DFT results

RPBE gives the (010) Li4BaZn surface (Pmmm) (remark: on the LiBa side of (010), nearest to Li) an Ea(N2(g) dissociative adsorption, RPBE) of 0.03 eV.
RPBE predicts that the (110) surface of ScNi4Ge (Cmmm) (remark: on the ScNi side of (110), nearest to Ni) has an Ea(N2(g) dissociative adsorption, RPBE) of 0.21 eV, a DFT-RPBE N2 dissociation barrier relative to the adsorbed molecule of 1.54 eV, a RPBE energy of the N2 dissociation transition state relative to the gas-phase molecule and clean surface of 0.21 eV and a dissociative chemisorption energy of N2 with fragments on neighbouring sites at the RPBE level of -1.45 eV.